Si32C16O48H32 model of organosilicate glass (SiCOH) in which one bridge in four is CH2, reaction Si-O + H2S → Si-SH + H-O of one molecule with one Si-O bond, single typical site: bond length 1.62 Å, Si under attack with 3 O and 1 C neighbors, departing O with 2 Si neighbors and a bond angle of 133° by r2SCAN on r2SCAN+rVV10 geometries (remark: the same calculation in r2SCAN+rVV10 missed its lab check on reaction energies; the glass is a bond-switching model; the attacked bond doesn't fully break) => ΔE_rxn (vs. free molecule + empty glass, negative = favourable) 2.10 eV
CoSi2(110), Co/Si-terminated: cyclo[C(CHCH3)CHCHCHCH]* → cyclo[C(CCH3)CHCHCHCH]* + H* by RPBE//rev-vdW-DF2 (remark: not checked against measurements; the surface itself rearranges) => reaction energy for separately adsorbed reactants and products 0.10 eV
bare rutile TiO2(110), reaction H2 → H* + H* (dissociative adsorption), 1.15 nm² cell by HSE06-D3(BJ)//r2SCAN+rVV10 (remark: not checked against measurements; a product with both H on O may be much lower; sensitive to the slab's thickness) => reaction energy ΔE, separated reactants → product 0.11 eV
reaction Ru(acac)2(CO)2* + O* → Ru(CH3C(O)CHC(CH2)O)(acac)(CO)2* + OH* on Ru(10-11), acac: acetylacetonate by RPBE//rev-vdW-DF2 (remark: this method puts whole depositions too far uphill) => reaction energy for separately adsorbed reactants and products -0.82 eV